First-principles data

Compound & Symmetry & Theory & E$_{f}$ [eV per atom] \\
\hline
Al$_{4}$PAsSb$_{2}$ & I$\bar{4}$, no. 82 & PBEsol & -0.3 \\
CaSc$_{2}$ZrO$_{6}$ & R$\bar{3}$, no. 148 & MS1 & -3.5 \\
Ca$_{4}$PAsO & I4mm, no. 107 & PBEsol & -1.7 \\
Ga3In2Bi5 & I-4m2 & vdW-DF2 & 0.0 \\
Mg3Cu4S5Se2 & R3m & MACE-MPA-0 (machine-learned potential) & -0.6 \\
CuGePSe & R3m, no. 160 & PET-OMAD-S (machine-learned potential) & -0.2 \\
TiRhAu & C2/c & PBEsol & -0.6 \\
TaZnAl2 & I4/mmm & SevenNet-l3i5 (machine-learned potential) & -0.2 \\